According to PBE, wurtzite copper(I) chloride (biaxial ε_∥ = +2%, (0001) plane) has a strain along the (0001) plane normal of -1.919 %. At the PBE+D3(BJ) level, MoReS3Se [P3m1, #156] (biaxial ε_∥ = +3%, (0001) plane) shows a strain along the (0001) plane normal of -2.386 %. According to PBE+D3(BJ), TaMoS2Se2 [P3m1, #156] (biaxial ε_∥ = +1.5%, (0001) plane) has a strain along the (0001) plane normal of -0.424 %. At the PBE level, Ni3N [P6322] (-1% biaxial strain in the (0001) plane) shows a strain along the (0001) plane normal of 1.145 %.